Simulation summary

Crystal & System & Method & Remark & Isotropic ²⁷Al hyperfine coupling a [MHz] & Axial ²⁷Al hyperfine coupling b (A∥ = a + 2b) [MHz] \\
\hline
corundum (Al$_{2}$O$_{3}$) & Cu interstitial defect (Cu$_\text{i}$), charge 0, spin 1/2, about C1 symmetry, nucleus: Al with 5 O at 1.79 to 2.21 Å and 1 Cu at 2.12 Å, with the most spin & hybrid DFT (HSE06) & this charge is never the stable one; the isotropic part lacks core polarization & 1170 & 30.0 \\